Task: estimate the r²SCAN result for SrCaPd2 in Amm2.
Answer: electrons per atom (filled shells, Pd 4d) 9.7 and band centre from the Fermi level (filled shells, Pd 4d) -2.44 eV

Task: estimate the r²SCAN result for tetragonal Sn2Ti2Sc2N in I4/mmm, tetragonal.
Answer: electrons per atom (filled shells, Sn 5p) 3.3, band centre from the Fermi level (filled shells, Sn 5p) -2.60 eV, electrons per atom (filled shells, N 2p) 4.2 and band centre from the Fermi level (filled shells, N 2p) -5.14 eV

Task: estimate the r²SCAN result for monoclinic Ga2Pt8Ge in C2/m, monoclinic.
Answer: electrons per atom (filled shells, Pt 5d) 9.0, band centre from the Fermi level (filled shells, Pt 5d) -3.25 eV, electrons per atom (filled shells, Ga 4s) 1.2, band centre from the Fermi level (filled shells, Ga 4s) -7.74 eV, electrons per atom (filled shells, Ga 4p) 2.3 and band centre from the Fermi level (filled shells, Ga 4p) -4.66 eV

Q: What does r²SCAN give for Ba2Au2Al6Si3 in I4mm?
A: The electrons per atom (filled shells, Ba 5p) is 5.9, the band centre from the Fermi level (filled shells, Ba 5p) is -13.68 eV, the electrons per atom (filled shells, Au 5d) is 9.5, the band centre from the Fermi level (filled shells, Au 5d) is -5.91 eV, the electrons per atom (filled shells, Al 3p) is 2.2 and the band centre from the Fermi level (filled shells, Al 3p) is -4.14 eV.

Task: estimate the r2SCAN+rVV10 result for orthorhombic PbBaRb2Sb2 in Pmc21, orthorhombic.
Answer: electrons per atom (filled shells, Pb 6p) 2.5, electrons per atom (filled shells, Sb 5s) 1.7, band centre from the valence band top (filled shells, Sb 5s) -8.29 eV, electrons per atom (filled shells, Sb 5p) 4.3 and band centre from the valence band top (filled shells, Sb 5p) -1.43 eV

Q: What does r²SCAN give for rhombohedral HgK4F6 in R-3c, rhombohedral?
A: The electrons per atom (filled shells, K 3p) is 6.0, the band centre from the valence band top (filled shells, K 3p) is -10.75 eV, the electrons per atom (filled shells, Hg 5d) is 9.9, the band centre from the valence band top (filled shells, Hg 5d) is -3.94 eV, the electrons per atom (filled shells, F 2p) is 5.8 and the band centre from the valence band top (filled shells, F 2p) is -1.67 eV.

Q: What does r2SCAN+rVV10 give for tetragonal RbFr3Te2 in P-4m2, tetragonal?
A: The electrons per atom (filled shells, Rb 4p) is 6.0, the band centre from the valence band top (filled shells, Rb 4p) is -11.44 eV, the electrons per atom (filled shells, Te 5s) is 1.9, the band centre from the valence band top (filled shells, Te 5s) is -9.07 eV, the electrons per atom (filled shells, Te 5p) is 5.3 and the band centre from the valence band top (filled shells, Te 5p) is -0.43 eV.

Task: estimate the r2SCAN+U result for RbFeCl3·2H2O in Pcca.
Answer: electrons per atom (filled shells, H 1s) 0.4, band centre from the valence band top (filled shells, H 1s) -8.28 eV, electrons per atom (filled shells, Cl 3p) 5.7 and band centre from the valence band top (filled shells, Cl 3p) -2.45 eV

Q: What does r²SCAN give for monoclinic ZnPt2 in C2/m, monoclinic?
A: The electrons per atom (filled shells, Pt 5d) is 9.1, the band centre from the Fermi level (filled shells, Pt 5d) is -3.24 eV, the electrons per atom (filled shells, Zn 3d) is 10 and the band centre from the Fermi level (filled shells, Zn 3d) is -7.19 eV.

Q: What does r2SCAN+rVV10 give for triclinic C6H6Cl2HgN2O in P-1, triclinic?
A: The electrons per atom (filled shells, Hg 5d) is 9.9, the band centre from the valence band top (filled shells, Hg 5d) is -5.08 eV, the electrons per atom (filled shells, C 2p) is 2.8, the band centre from the valence band top (filled shells, C 2p) is -4.83 eV, the electrons per atom (filled shells, O 2p) is 4.5 and the band centre from the valence band top (filled shells, O 2p) is -4.71 eV.

Q: What does r²SCAN give for cubic InPtNi4 in F-43m, cubic?
A: The electrons per atom (filled shells, Ni 3d) is 8.9, the band centre from the Fermi level (filled shells, Ni 3d) is -1.85 eV, the electrons per atom (filled shells, Pt 5d) is 9.1, the band centre from the Fermi level (filled shells, Pt 5d) is -3.36 eV, the electrons per atom (filled shells, In 5s) is 1.2 and the band centre from the Fermi level (filled shells, In 5s) is -7.29 eV.

Q: What does r²SCAN give for La2IrAu3Al4 in P-4m2?
A: The electrons per atom (filled shells, La 5d) is 2.2, the band centre from the Fermi level (filled shells, La 5d) is -2.46 eV, the electrons per atom (filled shells, La 4f) is 0.2, the band centre from the Fermi level (filled shells, La 4f) is -1.98 eV, the electrons per atom (filled shells, Ir 5d) is 8.2 and the band centre from the Fermi level (filled shells, Ir 5d) is -2.63 eV.

Q: What does r²SCAN give for monoclinic In2Ag2Ba in C2/c, monoclinic?
A: The electrons per atom (filled shells, In 5p) is 2.5 and the band centre from the Fermi level (filled shells, In 5p) is -2.19 eV.

Task: estimate the r2SCAN+rVV10 result for C3H4N3ORbS3 in P-1.
Answer: electrons per atom (filled shells, N 2p) 3.6, band centre from the valence band top (filled shells, N 2p) -5.94 eV, electrons per atom (filled shells, H 1s) 0.4, band centre from the valence band top (filled shells, H 1s) -8.03 eV, electrons per atom (filled shells, S 3p) 4.4 and band centre from the valence band top (filled shells, S 3p) -1.59 eV

Task: estimate the r²SCAN result for rhombohedral EuHfS3O12 in R3c, rhombohedral.
Answer: electrons per atom (filled shells, S 3p) 1.0, band centre from the valence band top (filled shells, S 3p) -10.79 eV, electrons per atom (filled shells, O 2p) 4.5 and band centre from the valence band top (filled shells, O 2p) -7.45 eV

Q: What does r²SCAN give for tetragonal BaB2C2 in I4/mcm, tetragonal?
A: The electrons per atom (filled shells, Ba 5p) is 5.9, the band centre from the valence band top (filled shells, Ba 5p) is -12.79 eV, the electrons per atom (filled shells, B 2p) is 2.3, the electrons per atom (filled shells, C 2p) is 3.6 and the band centre from the valence band top (filled shells, C 2p) is -3.21 eV.